Computed values

We ran ωB97M-V/SMD//B3LYP-D4 with no outer waters and a literature proton hydration energy on the acid dissociation [Ni(C3H4N2)(H2O)5]²⁺ ⇌ [Ni(C3H4N2)(OH)(H2O)4]⁺ + H⁺ in water (ligand, in any protonation state: pyrazole) (remark: this method missed its lab check; the method's mean absolute error on like measurements is 4.1 log units) and found that its pK_a at 25 °C is 8.7 and its standard-state reaction Gibbs free energy (25 °C) is 49.6 kJ/mol. We ran r2SCAN-D4//ωB97X-D3(BJ) on the gas-phase dissociation GaBr3(PMe3) → GaBr3 + PMe3 (remark: not checked against measurements) and found that its bond strength (BDE, 0 K) is 1.59 eV. We ran scalar-relativistic MP2 on an isolated pair of neutral Br and Hg atoms (lowest electronic state found, head-on collision, by centre-of-mass energy) (remark: not checked against measurements) and found that its r_min(E = 1 eV) is 2.058 Å, its r_min(E = 3 eV) is 1.922 Å, its r_min(E = 10 eV) is 1.707 Å, its r_min(E = 30 eV) is 1.468 Å, its r_min(E = 100 eV) is 1.191 Å and its r_min(E = 300 eV) is 0.951 Å. When a hydroxyl's O at an O vacancy holding two H (charge +2) in amorphous InGaZnO4 (cooled at 270 K/ps) is calculated with r2SCAN ΔSCF (remark: a learned potential made the glass; without the cell's charged background, about 0.2 eV higher per unit of positive charge; some sites include a lasting rearrangement of the glass), the average O 1s binding energy shift of 8 sites with respect to the O average in the defect-free film is 1.53 eV, the lowest O 1s core-level shift among 8 sites, relative to the mean O 1s binding energy of the defect-free film is 0.81 eV and the O 1s chemical shift with respect to the average O 1s binding energy in the defect-free film, highest of 8 sites is 2.05 eV. When the first transition state of the Si-N bond-breaking wet-etch reaction of Si(NH2)F2-NH2 (SiN_x cluster model) with aqueous OH⁻ (3 further explicit waters, etchant at 1 mol/L, associative path; at this point: Si-O forms and H transfer) is calculated with ωB97M-V/SMD//B3LYP-D4, the Wiberg bond index of the Si–N bond to the leaving group is 0.82, the IAO partial charge of the central Si is 1.95 e, the charge of the departing N atom in the intrinsic atomic orbital basis is -1.04 e and the Wiberg bond order of the Si–O bond being formed is 0.05. When the reaction C5H13O2Si* → C3H7* + C2H6O2Si* at a full inhibitor layer of trimethoxy(propyl)silane (bound by Si(nPr)(OMe)3 → SiC5H13O2* + CH3O*; 1.3 per nm²) on clean C54-TiSi2(001) (1.57 nm² periodic slab model) is calculated with transition-state theory on rev-vdW-DF2//r2SCAN+rVV10 (remark: r2SCAN+rVV10 missed its lab check on layers' densities and losses; other bonds change too; the product can fall back, so it assumes a further step that takes 1 s; the products may lie far above their lowest places; the slab has a lower form), the log10 of the net rate per site in s⁻¹ at 150 °C, ignoring competing reactions is -11.6, the log10 of the net rate per site in s⁻¹ at 250 °C, ignoring competing reactions is -9.4, the log10 of the net rate per site in s⁻¹ at 350 °C, ignoring competing reactions is -7.9 and the log10 of the net rate per site in s⁻¹ at 450 °C, ignoring competing reactions is -6.8. We ran PBEsol on rescaled r2SCAN geometries on B migration by the interstitial mechanism in Ti [P63/mmc] (remark: the same calculation in r2SCAN missed its lab check on diffusivities) and found that its migration barrier for 3D diffusion without ZPE correction is 1.24 eV and its E_m for 3D diffusion (incl. r2SCAN ZPE) is 1.20 eV. When the gas-phase dissociation BCl3(PMe3)⁺ (in loosely held pieces) → BCl3⁺ + PMe3 is calculated with ωB97M-V//ωB97X-D3(BJ) (remark: not checked against measurements), the energy change on dissociation at 0 K is 3.87 eV. We ran r²SCAN on substitutional Ag in diamond cubic Si [Fd-3m] (total magnetic moment 2 μB for q = +1 and 1 μB for q = 0) (remark: the spin is unsure; such values missed their lab check) and found that its relaxation energy in charge state +1, from the equilibrium geometry of charge state 0 is 0.03 eV, its Huang–Rhys factor S for relaxation in charge state +1 from the geometry of charge state 0 is 1.7, its effective vibrational energy ħΩ of the charge +1 state along the +1/0 configuration coordinate is 19 meV, its relaxation energy in charge state 0, from the equilibrium geometry of charge state +1 is 0.03 eV, its Huang–Rhys factor S for relaxation in charge state 0 from the geometry of charge state +1 is 1.9 and its effective vibrational energy ħΩ of the charge 0 state along the +1/0 configuration coordinate is 18 meV. We ran r²SCAN on a Ga atom (with a share of the trapped electrons; neighbours O at 1.92, 2.04 and 2.27 Å; nearest metal Ga at 2.49 Å; 4.92 Å from the defect) at interstitial H (charge -1; as a hydroxyl; nearest metals Ga at 2.3 Å, Ga at 2.5 Å, Ga at 2.6 Å, Ga at 2.9 Å and Ga at 3.2 Å) in amorphous Ga2O3 (a-Ga2O3) (remark: not checked against measurements; a learned potential made the glass; metals trap two of the electrons, and in HSE06 such forms are almost never as stable as charge +1; includes a lasting rearrangement of the glass; without the cell's charged background, about 0.2 eV higher per unit of positive charge; with the core hole its sign may differ) and found that its Ga 1s XPS binding energy shift (initial-state approximation) referenced to the mean of all Ga sites in the defect-free film is -0.41 eV and its defect-induced initial-state shift in the Ga 1s binding energy of the same atom is -0.51 eV. We ran rev-vdW-DF2 on a 5-layer stack of BN in Ab Ba Ac Ca Ac stacking (stacking listed bottom to top, anions in uppercase) (remark: not checked against measurements) and found that its absolute VBM position (referenced to the vacuum above) is -5.897 eV and its E_C − E_vac,top is -1.802 eV. We ran CCSD(T)//ωB97X-D3(BJ) on e + CH3F → H + CH2F+ + 2e (dissociative ionization, gas phase) and found that its thermodynamic energy threshold E_thr at 0 K is 13.28 eV. When H_i in a-In2O3 (number of atoms: 180, sample index: 3, Fermi level: CBM, reference: ½H2) is calculated with HISS (remark: a learned potential made the glass; not checked against measurements), the minimum formation energy among the sites for charge +1 is -1.41 eV and the lowest formation energy over sites at charge -1, considering only hydride configurations at -1 is 0.98 eV. When dissociative electron capture by gaseous SiFBr3 to give SiFBr2⁻ and atomic bromine is calculated with CCSD(T)//ωB97X-D3(BJ) (remark: not checked against measurements), the thermodynamic energy threshold E_thr at 0 K is 0.95 eV. We ran CCSD(T)//ωB97X-D3(BJ) on e + TeOF → F + TeO+ + 2e (dissociative ionization, gas phase) (remark: not checked against measurements) and found that its thermodynamic energy threshold E_thr at 0 K is 12.88 eV. We ran scalar-relativistic r2SCAN on a pair of neutral P and Ba atoms in vacuum (lowest-energy spin-unrestricted solution found) and found that its number of spin-up minus spin-down electrons with the atoms 0.8 Å apart is 3, its number of spin-up minus spin-down electrons with the atoms 0.9 Å apart is 3, its number of spin-up minus spin-down electrons with the atoms 1 Å apart is 3, its number of spin-up minus spin-down electrons with the atoms 1.1 Å apart is 1, its number of spin-up minus spin-down electrons with the atoms 1.2 Å apart is 1 and its number of spin-up minus spin-down electrons with the atoms 1.3 Å apart is 1. We ran RPBE ΔSCF on r2SCAN+rVV10 geometries on a surface W atom (bonded to 10 W, and to O of the adsorbate; level with the adsorbate-free surface's top heavy atom; one of 2 alike) beside reacted N2O (split into N2 (on W) and O (on W)) on clean W(110) surface (adsorbate coverage of 0.88 per nm²) (remark: its lab check passed, but had no case like this; other products may be lower) and found that its tungsten 4f7/2 electron binding energy below the Fermi level after calibration against a single experimental peak is 31.29 eV and its XPS chemical shift of W 4f7/2 from the substrate component is -0.10 eV. When a Pca2_1 HfO2 (101) slab in vacuum (8 cation layers) (polar axis c, in-plane lattice relaxed, with areas as cut, with 1 × (OH⁻ added on the positive face and H⁺ added on the negative face) per 36 Å² cell) is calculated with r2SCAN+rVV10 (remark: not checked against measurements), the surface energy (mean of both faces, relative to the crystal and free H2O at 0 K) is 1.46 J m-2, the relative energy ΔE taking the bulk m-phase (P21/c) and isolated H2O at 0 K as zero is 460.4 meV per cation and the parent bulk phase energy with the monoclinic (P21/c) bulk set to zero is 44.8 meV per cation. When the reaction O-H* + HfCp(NMe2)3 → O-Hf(C5H5)(NMe2)2* + HNMe2 (HfCp(NMe2)3 = (cyclopentadienyl)tris(dimethylamido)hafnium) at a full inhibitor layer of methanesulfonic acid (bound by MeSO3H + OH* → CH3SO3* + H2O; 3.4 per nm²), less one molecule per cell, on amorphous SiO2 with 4.1 OH/nm² (cell footprint 1.45 nm², gas pressure set to 10 Pa) is calculated with transition-state theory on rev-vdW-DF2//r2SCAN+rVV10 (remark: not checked against measurements; a spectator ligand has slipped on or left its metal; an unconfirmed saddle; one patch of a glass that a learned potential made; the slab has a lower form; with estimated vibrations), the log10 of the net rate per site in s⁻¹ at 150 °C, ignoring competing reactions is -6.7, the log10 of the net rate per site in s⁻¹ at 250 °C, ignoring competing reactions is -6.5 and the log10 of the net rate per site in s⁻¹ at 350 °C, ignoring competing reactions is -6.4. When Mo(CO)6 adsorbed on a full inhibitor layer of CF3COOH (bound by CF3COOH + OH* → C2O2F3* + H2O; 3.6 per nm²) on amorphous Al2O3 with 7.2 OH/nm² (1.11 nm² periodic slab model) is calculated with r2SCAN+rVV10 (remark: not checked against measurements; one patch of a glass that a learned potential made; the slab has a lower form), the molecular ΔE_ads (negative for binding) is -0.63 eV. When an adatom of H on the S face on free-standing monolayer WSSe (Janus 2H) is calculated with rev-vdW-DF2 (remark: the same atoms are lower as another defect; such values missed their lab check), the E(+/0) - E_VBM is 1.03 eV, the E_CBM - E(+/0) is 0.71 eV, the (+1/0) charge transition level relative to the vacuum level is -4.61 eV, the E(0/−) - E_VBM is 1.61 eV, the E_CBM - E(0/−) is 0.13 eV and the (0/-1) charge transition level relative to the vacuum level is -4.03 eV. We ran rev-vdW-DF2 on N(CH3)2 adlayer/MoSi2(10-11) (hexagonal phase, Si-terminated) (periodic surface cell of 1.07 square nanometres) (remark: not checked against measurements; the surface itself rearranges) and found that its ΔE_f per adsorbate at θ = 3.7 nm⁻² (ref. CH4(g), NH3(g), H2(g)) is 1.12 eV, its ΔE_f per adsorbate at θ = 4.7 nm⁻² (ref. CH4(g), NH3(g), H2(g)) is 1.23 eV, its ΔE_f per adsorbate at θ = 5.6 nm⁻² (ref. CH4(g), NH3(g), H2(g)) is 1.43 eV and its ΔE_f per adsorbate at θ = 6.6 nm⁻² (ref. CH4(g), NH3(g), H2(g)) is 1.83 eV. When tetragonal SnO2 (P42/mnm) with 4.17% of the Sn atoms replaced by W (1.1×10²¹ cm⁻³) (regularly spaced neutral dopants, constrained to the pristine r2SCAN cell, no SO coupling) is calculated with TASK on r2SCAN geometries (remark: the same calculation in HSE06 missed its lab check; dopant states pin the Fermi level, so the carrier count is an estimate), the calculated doping-induced change in the separation of the host-like conduction and valence band edges is 0.112 eV. We ran r2SCAN-D4/SMD//B3LYP-D4 on the aqueous oxidation of the Si-H bond of Si-H on the dimer of a nine-atom cage cut from Si(100) and capped with H (a cluster model of silicon) by peracetic acid (one-step oxidation, [etchant] = 1 M, 3 extra explicit H2O) (remark: this method missed its lab check) and found that its ΔG_RC relative to isolated reactants (T = 25 °C) is 25.3 kJ/mol, its G(TS) − G(separated reactants) at 25 °C for the step that forms Si–O and H–O, breaks Si–H and O–O and transfers 2 H is 71.2 kJ/mol and its Gibbs free energy of the product complex relative to the separated reactants at 25 °C is -381.9 kJ/mol.